Calculated properties

Task: estimate the r²SCAN result for Li2AcNpF8 in I-4, No. 82.
Answer: m_e* (DOS) 41 mₑ, effective density of states in the conduction band at 300 K 6.6e+21 cm⁻³, E(next same-spin CB) − E(lowest CB) 0.03 eV, effective hole mass for density of states calculations 38 mₑ, 300 K effective density of valence-band states N_V 5.8e+21 cm⁻³ and E(VB) − E(VB−1) in the spin channel of the valence-band maximum 0.05 eV

Q: What does r²SCAN give for SrBiNpO6 in P-31c, No. 163?
A: The magnitude of C_Q(O) is 2.06 MHz and the highest O NQR frequency is 0.561 MHz.

Q: What does r2SCAN+rVV10 give for C14H16CdI2N4O2 in C2/c?
A: The energy above hull (E_hull) is 162 meV/atom, the crystal binding energy relative to isolated atoms is 4.70 eV atom⁻¹, the volumetric mass density is 2.37 g cm⁻³ and the E_form (SOC) is -0.229 eV atom⁻¹.

Task: estimate the r²SCAN result for LaTa2N4 in Cmcm.
Answer: Re ε_r at 633 nm wavelength 8.0 and imaginary permittivity ε″ at 633 nm 7.1

Task: estimate the r2SCAN+rVV10 result for RbHg2AuCl8 in P-1.
Answer: Rb-site V_zz -6.35 ×10²¹ V/m², asymmetry parameter η of the Rb EFG tensor 0.37, magnitude of C_Q(Rb) 20.5 MHz and highest Rb NQR frequency 10.5 MHz

Task: estimate the r²SCAN result for Mg6Cu2Al in Immm, No. 71.
Answer: Re ε_r at 633 nm wavelength -30 and imaginary permittivity ε″ at 633 nm 17

Q: What does r²SCAN give for Ti3Fe2Ga in P4/mmm, No. 123?
A: The Ga-site V_zz is -2.99 ×10²¹ V/m², the asymmetry parameter η of the Ga EFG tensor is 0.00, the magnitude of C_Q(Ga) is 12.4 MHz and the highest Ga NQR frequency is 6.18 MHz.

Task: estimate the r2SCAN+U shifted to the HSE06 gap result for AmMo(PO4)2 in C2/m, No. 12.
Answer: computed onset energy in excess of the band gap E_g 0.22 eV, optical absorption edge at 10 μm⁻¹ (direct transitions only) 6.15 eV, coefficient of direct absorption for 589 nm light 0.53 per μm and photovoltaic efficiency limit of a 0.5 μm film from direct optical transitions 14.0 %

Task: estimate the r²SCAN result for Ta5Nb4Fe in P4/mmm.
Answer: magnetic moment per atom 0.00 Bohr magnetons per atom

Q: What does r²SCAN give for HfMo3 in Immm, No. 71?
A: The plasma energy ħω_p is 5.97 eV, the root-mean-square Fermi velocity is 6.22 ×10⁵ m/s, the product of electrical resistivity ρ and carrier mean free path λ is 9.43 ×10⁻¹⁶ Ω m², the minimum plasma frequency is 5.10 eV, the max. plasma freq. is 6.50 eV and the ρλ product along the best axis is 8.05 ×10⁻¹⁶ Ω m².

Task: estimate the r2SCAN+rVV10 result for C4H11BBrF4N in P2_1/m, No. 11.
Answer: second-order elastic constant C11 24.9 GPa, second-order elastic constant C12 13.4 GPa, second-order elastic constant C13 11.5 GPa, second-order elastic constant C22 30.8 GPa, second-order elastic constant C23 8.1 GPa and second-order elastic constant C33 31.3 GPa

Task: estimate the HSE result for K2AgLaBr6 in P2_1/c, No. 14.
Answer: computed electronic band gap 4.49 eV

Task: estimate the r2SCAN+rVV10 shifted to the HSE06 gap result for Ag2CdSiTeSe3 in Cm, No. 8.
Answer: refractive index for 589 nm light polarised parallel to the b-axis 2.87, real part of the refractive index at 589 nm with the electric field 7° off the a axis 2.99 and n(589 nm) nearly ⊥ ab 3.11

Task: estimate the r²SCAN result for Sc3Co2Ni in P4/mmm, No. 123.
Answer: volume per atom 15.6 Å³ per atom

Task: estimate the r²SCAN result for YMg6Zn6 in Immm, No. 71.
Answer: unscreened plasma energy of the conduction electrons 5.00 eV, minimum Drude plasma frequency over polarization directions 4.08 eV, position of the lowest plasmon resonance 11.99 eV, plasmonic quality factor −ε_1/ε_2 at 633 nm 0.77, solar absorptivity of the opaque material 26 % and visible light transmittance of a 10 nm film 13 %

Q: What does r²SCAN give for CaMg3Zn3 in P6_3/m, No. 176?
A: The hyperbolic bandwidth is 0.00 eV and the interband ε_2 averaged over 800–2500 nm is 62.

Task: estimate the r²SCAN result for Sr2Ru2Si2C in C2/m, No. 12.
Answer: number of electrons in occupied 4d states per Ru atom 7.5, DOS-weighted average of E − E_F over occupied Ru 4d states -3.05 eV, number of electrons in occupied 3p states per Si atom 3.1, DOS-weighted average of E − E_F over occupied Si 3p states -2.76 eV, number of electrons in occupied 2p states per C atom 3.2 and DOS-weighted average of E − E_F over occupied C 2p states -3.92 eV

Q: What does r²SCAN give for Zr9TiIn2 in P4/mmm, No. 123?
A: The resistivity–mean free path product along the worst axis is 25.9 ×10⁻¹⁶ Ω m².

Q: What does HSE give for Sc3Pu(BO3)4 in C2, No. 5?
A: The computed electronic band gap is 3.60 eV.

Q: What does r²SCAN give for Ti6CO3N2 in C2/m, No. 12?
A: The average atomic basin volume of titanium from Bader analysis is 8.2 Å3, the average atomic basin volume of carbon from Bader analysis is 11.9 Å3, the average atomic basin volume of oxygen from Bader analysis is 11.4 Å3 and the average atomic basin volume of nitrogen from Bader analysis is 11.0 Å3.

Q: What does r2SCAN+rVV10 give for CsCd2Zn2As3 in P4mm, No. 99?
A: The energy offset between the first and second valence bands is 0.00 eV.

Q: What does r2SCAN+rVV10 shifted to the HSE06 gap give for LiBaYTe3 in Cmcm, No. 63?
A: The n(0) is 2.63, the high-frequency dielectric constant ε_∞ is 6.90, the refractive index at 589 nm is 2.96, the long-wavelength birefringence is 0.079, the birefringence at 589 nm is 0.225 and the optical absorption edge at 1 μm⁻¹ (direct transitions only) is 2.21 eV.

Q: What does r²SCAN give for CdP4O11 in P-1, No. 2?
A: The m_e* (DOS) is 0.55 mₑ, the effective density of states in the conduction band at 300 K is 1e+19 cm⁻³, the energy difference between the first and second conduction bands is 1.20 eV, the valence-band hole effective mass is 4.4 mₑ, the effective hole mass for density of states calculations is 6.5 mₑ and the 300 K effective density of valence-band states N_V is 4.1e+20 cm⁻³.

Task: estimate the r2SCAN+rVV10 result for Ba7B4Se13 in C2/c.
Answer: Pugh's ratio B/G 1.82, v_l 3.43 km s⁻¹, transverse sound velocity 1.93 km s⁻¹, average sound speed v_avg 2.14 km s⁻¹, T_D 208 K and lower limit of lattice thermal conductivity 0.43 W/(m·K)